{"compound": "B20 CoSi", "space_group": "P213", "system": "at 6 GPa", "method": "GFN1-xTB (tight binding)", "volume [Å³/atom]": 11.2}